First-principles data

When CH₃C(C)NC on the Al/Co-terminated (110) surface of CoAl at an initial AlCl coverage of 3.3 nm⁻² (slab area 0.91 × 10⁻¹⁴ cm² per cell) is calculated with rev-vdW-DF2 (remark: this method missed its lab check on clean surfaces), the formation energy (against CH4(g), NH3(g) and H2(g)) is 4.42 eV.

We ran r2SCAN on an As vacancy near the pseudomorphic In₀.₅Ga₀.₅As/InP(001) interface (0.8 Å into the In0.5Ga0.5As from interface 1, at a site bonded to 1 Ga + 3 In, Fermi level at the VBM of In0.5Ga0.5As, against grey As) (remark: one site in one model; not checked against measurements) and found that its formation energy (charge +3) is 3.40 eV, its formation energy (charge +2) is 3.09 eV, its formation energy (charge +1) is 2.36 eV, its formation energy (charge 0) is 2.80 eV and its formation energy (charge -1) is 3.14 eV.

We ran HSE06 on an interface-adjacent As vacancy in the Al₂O₃/In₀.₅Ga₀.₅As(001) heterostructure with a cation-terminated In₀.₅Ga₀.₅As surface (4.9 Å into the In0.5Ga0.5As from interface 1, the upper cation-terminated (001) face of In0.5Ga0.5As against Al2O3, at a site bonded to 2 Ga + 2 In, Fermi level at the VBM of In0.5Ga0.5As, against grey As) (remark: one site in one model; not converged with the cell's size; not checked against measurements) and found that its formation energy (charge +3) is 2.67 eV and its formation energy (charge +2) is 2.70 eV.

When nitrogen vacancy near the interface of (0001)-oriented Al₀.₂₅Ga₀.₇₅N with Al₂O₃ (6.1 Å into the Al0.25Ga0.75N from interface 2, the N face, (000-1), of Al0.25Ga0.75N against Al2O3, at a site bonded to 4 Ga, Fermi level at the VBM of Al0.25Ga0.75N, against N2 molecules) is calculated with HISS (remark: one site in one model; not checked against measurements), the formation energy (charge +2) is -0.86 eV, the formation energy (charge +1) is 0.58 eV, the formation energy (charge 0) is 4.66 eV and the formation energy (charge -1) is 8.53 eV.

When atomic N on CHC-precovered Ir(211) (3.7 CHC/nm²) (slab area 1.09 × 10⁻¹⁴ cm² per cell) is calculated with RPBE//rev-vdW-DF2 (remark: the same calculation in rev-vdW-DF2 missed its lab check on clean surfaces; the search may have missed a lower arrangement of the layer), the formation energy (against NH3(g) and H2(g)) is 1.29 eV and the change in adsorption energy from the clean surface (positive if weaker) is 0.82 eV.

When C on Si's site near the interface of nitrided SiO2 on 4H-SiC(11-20) (3.7 Å into the 4H-SiC from interface 1, at a site bonded to 4 C, Fermi level at the VBM of 4H-SiC, against graphite and Si) is calculated with HISS (remark: one site in one model; not checked against measurements), the formation energy (charge +1) is 4.03 eV, the formation energy (charge 0) is 4.50 eV, the formation energy (charge -1) is 7.94 eV and the formation energy (charge -2) is 11.83 eV.

We ran HSE06 on a missing Ge atom close to the HfO₂/Ge(001) heterointerface (d = 3.2 Å into Ge, interface 1, upper Ge (001)/HfO₂, 4 Ge neighbours bonded to the site, EF = VBM(Ge), referenced to Ge) (remark: one site in one model; includes a wider rearrangement of the stack; not checked against measurements) and found that its formation energy (charge 0) is 1.38 eV.

We ran rev-vdW-DF2 on CHCN adsorbed on Co/Si-terminated CoSi2(110) (remark: this method missed its lab check) and found that its formation energy (against CH4(g), NH3(g) and H2(g)) is 3.13 eV.

When a near-interface V_Ga at SiO₂/GaN(11̄00) (6.2 Å into the GaN from interface 2, at a site bonded to 4 N, Fermi level at the VBM of GaN, against α-Ga) is calculated with HSE06 (remark: one site in one model; a broken-symmetry spin state; a hybrid's energy for a metal is a doubtful reference; not checked against measurements), the formation energy (charge +1) is 7.14 eV.

When N on O's site in amorphous Ga-Zn oxide (Ga:Zn = 1:2) (at an O site originally bonded to Ga at 1.85 Å, Zn at 2.01 Å, Zn at 2.01 Å, Zn at 2.10 Å, Fermi level at the conduction band minimum, against ½N2 and ½O2) is calculated with HSE06 (relaxed in HSE06) (remark: a learned potential made the glass; not checked against measurements, and a related check on crystals missed; one site in one model; may include the glass's own relaxation), the formation energy (charge +1) is 6.32 eV, the formation energy (charge 0) is 4.87 eV and the formation energy (charge -1) is 3.13 eV.

We ran r2SCAN on an O vacancy near the interface of ZrO₂/SiO₂ on Si(001) (2.3 Å into the amorphous SiO2 from interface 3, the second interface of SiO2 with ZrO2, at a site bonded to 2 Si, Fermi level at the VBM of Si, against O2 molecules) (remark: one site in one model; includes a wider rearrangement of the stack; not converged with the cell's size; not checked against measurements) and found that its formation energy (charge +2) is 6.55 eV.

We ran DD-PBE0 on Cl at an interstitial site in amorphous In-Ga oxide (In:Ga = 1:2 at. ratio) (where at net charge -1 it sits as a chloride ion forming a 2.45 Å Cl–Ga bond plus 2.84 Å and 2.99 Å Cl–In bonds, electron chemical potential at the CBM, referred to (1/2)Cl₂) (remark: a learned potential made the glass; not checked against measurements; one site in one model; includes a lasting rearrangement of the glass) and found that its formation energy (charge -1) is -1.14 eV.

We ran r2SCAN+rVV10//rev-vdW-DF2 on CH₃CH₂O on Ru(0001) precovered with C8H12 (1,5-cyclooctadiene) at 1.3 per nm² (1.59 nm² cell, cod: 1,5-cyclooctadiene) (remark: the same calculation in rev-vdW-DF2 missed its lab check on clean surfaces) and found that its formation energy (against CH4(g), H2O(g) and H2(g)) is 0.92 eV.

When interstitial germanium near the interface of a HfO₂/SiO₂ stack on Si₀.₇₅Ge₀.₂₅(001) strained to the Si lattice (0.9 Å into the Si0.75Ge0.25 from interface 4, the lower (001) face of Si0.75Ge0.25 against SiO2, bonded to 3 O at charge +2, bonded to 2 Si at charge -1, Fermi level at the VBM of Si0.75Ge0.25, against Ge) is calculated with HISS (remark: one site in one model; its depth differs with its charge; not checked against measurements), the formation energy (charge +2) is 2.36 eV.

When AlBr(CH₃CH(CH₂)CH₃)3(ads) on Al-terminated ZrAl₃(110) in the D0₂₃ structure is calculated with r2SCAN+rVV10//rev-vdW-DF2 (remark: the same calculation in rev-vdW-DF2 missed its lab check), the formation energy (against Al(s), HBr(g), CH4(g) and H2(g)) is 5.72 eV.

We ran HSE06 on an oxygen vacancy (V_O) in the vicinity of the β-Ga₂O₃(2̄01)/amorphous Al₂O₃ interface (1.1 Å into the β-Ga2O3 from interface 1, at a site bonded to 3 Ga, Fermi level at the VBM of β-Ga2O3, against O2 molecules) (remark: one site in one model; not checked against measurements) and found that its formation energy (charge +1) is 2.20 eV and its formation energy (charge 0) is 4.19 eV.